{"formula": "Fe2 Ga1 Mn1", "sg": "Immm", "xc": "DFT (r2SCAN)", "absorption cross section per unit volume of a small sphere in water from 400 to 700 nm [μm²/μm³]": 19, "absorption cross section per unit volume of a small sphere in water from 700 to 1350 nm [μm²/μm³]": 6.1}